optB86b-vdW run on (1 1 1) face-centered cubic Pd surface, 15.7 Å film finished: near-Fermi-level density of states (DOS, window half-width ≈ 0.2 eV) = 2.148 states/eV per atom
PBEsol run on (0 1 0) Hf1 O4 V1 surface [Cmmm], 13.2 Å film finished: near-Fermi-level density of states (DOS, window half-width ≈ 0.2 eV) = 0.508 states/eV per atom, spin polarisation in the vicinity of the Fermi level = 100 %, largest atomic spin magnetic moment = 0.892 Bohr magnetons
PET-MAD-S 1.6 (machine-learned potential) run on zinc-blende CdTe finished: G_VRH = 9.16 GPa, Young's modulus E in the Hill approximation = 25.37 GPa, elastic stiffness coefficient c11 = 43.43 GPa, elastic stiffness coefficient c12 = 33.78 GPa, elastic stiffness coefficient c44 = 14.04 GPa, Poisson's ratio (Voigt–Reuss–Hill average) = 0.386 [experimental value: shear modulus 13.9 GPa (polycrystal), Young's modulus 37 GPa (zincblende), C11 55.7 GPa (zincblende), C12 37.4 GPa (293 K), C44 20.95 GPa (zincblende, 77 K), Poisson's ratio 0.4]
PBEsol run on (1 1 0) rock-salt AgCl surface [Fm-3m], 21.2 Å film finished: electron affinity (EA) = 4.68 eV [experimental value: AgCl (Fm-3m): electron affinity 3 eV]
r²SCAN+rVV10 run on Pt5 S1 Se7 Te2 [Cm], Cl_Se (site 7 of 7), 14.3% Cl finished: near-Fermi-level density of states (DOS, window half-width ≈ 0.4 eV) = 0.323 states/eV per atom
MACE-MPA-0 (machine-learned potential) run on (1 0 0) Ca1 Cu2 Si2 surface [I4/mmm], 8.1 Å film finished: surface energy per unit area = 1.13 J/m^2
PBE run on (0 0 1) Nb1 Si6 W2 surface [C2/m], 18.1 Å film finished: near-Fermi-level density of states (DOS, window half-width ≈ 0.2 eV) = 0.385 states/eV per atom
BLYP run on Ge1 Mo1 Si3 W1 [P4mm], neutral Si_W, 24-atom cell, from the pure elements (remark: doubtful: it includes the strain energy of another functional's geometry) finished: formation energy = 5.02 eV
PBE run on (0 0 1) Al1 N3 Sc2 surface [Immm], 13.9 Å film finished: mean nearest-neighbour distance = 2.107 angstrom, extent of the slab's atomic coordinates along the surface normal = 12.08 angstrom, shortest interatomic contact = 1.978 angstrom
LAK run on face-centered cubic Mg, neutral C_i, 27-atom cell, from the pure elements (remark: doubtful: it includes the strain energy of another functional's geometry) finished: formation energy = 0.85 eV
r²SCAN+rVV10 run on Al1 B1 N1 Sb1 [R3m], neutral V_Sb, 28-atom cell, from the pure elements (remark: doubtful: it includes the strain energy of another functional's geometry) finished: formation energy = 1.09 eV
GFN1-xTB (tight binding) run on Nb1 Se8 W3 [Pm] (remark: doubtful: it relaxed to a cell whose proportions differ from the given one's by over 8%) finished: near-Fermi-level density of states (DOS, window half-width ≈ 0.4 eV) = 0.397 states/eV per atom